DFT results

1. cubic PbCsBr₃: PBE calculated band gap Eg 1.5 eV
2. CsKPtC2 (P2/c), 2 + 2 superlattice: HSE06@PBE calculated band gap Eg 1.9 eV
3. monoclinic ordered Ta₀.₅Nb₀.₅Si₀.₇₅Ge₀.₂₅ (Pm): PBEsol calculated band gap Eg 0.0 eV
4. tetragonal ordered InP₀.₅Sb₀.₅ (P-4m2): PBE calculated band gap Eg 0.0 eV